Simulation summary

r2SCAN0 predicts that Ti2SnPb3O9 (Pmm2, No. 25) (+3.6% biaxial strain in the (010) plane) has a theoretical E_gap of 4.14 eV.